DFT results

| Crystal | Space group | System | Functional | Remark | Result |
|---|---|---|---|---|---|
| rhombohedral Ba<sub>2</sub>SrMn<sub>2</sub>O<sub>8</sub> | R-3m, no. 166 | +1.5% biaxial strain in the (0001) plane | PBEsol+U | - | calculated band gap 1.69 eV |
| trigonal RaPbSO<sub>6</sub> | P312, no. 149 | - | r2SCAN | doubtful | hole mass (harmonic mean over directions) 5.295 m_e |
| tetragonal Pb<sub>2</sub>VO<sub>4</sub> | I4/mmm, no. 139 | - | PBEsol | - | magnetic moment 0.14 μB per atom |
| tetragonal Ni<sub>2</sub>PdIn | P4/mmm, no. 123 | - | PBEsol | - | transverse speed of sound in a polycrystal 2.509 km/s; elastic Debye temperature 351.0 K |
| orthorhombic BeCd<sub>4</sub>STe<sub>4</sub> | Imm2, no. 44 | - | HSE06 | doubtful: the cell and its end members may not have kept one structure | energy of mixing from Be5STe4 and Cd5STe4 in the Imm2 structure 65.73 meV/atom |
| rhombohedral CsLi2AsBr6 | R-3 | - | r2SCAN0 | - | calculated band gap 4.79 eV |
| Li2RaSiSe4 | I-42m | - | PBEsol | - | elastic constant C13 24.90 GPa; elastic constant C33 48.34 GPa; elastic constant C44 16.02 GPa; Poisson's ratio (Hill average) 0.294; longitudinal speed of sound in a polycrystal 3.558 km/s; transverse speed of sound in a polycrystal 1.922 km/s |
| SnGeSi | P3m1 | +2% biaxial strain in the (0001) plane | GFN1-xTB (tight binding) | without LO-TO splitting | highest zone-center phonon 435 cm⁻¹ |